{"formula": "GaAlN2", "sg": "Cm", "case": "(010) surface, 4.7 Å film", "xc": "PBEsol", "electron affinity (EA) [eV]": 3.88}
{"formula": "ZrTiSi4", "sg": "P21/m", "case": "(010) surface, 5.4 Å film", "xc": "PBEsol", "calculated E_g [eV]": 0.00}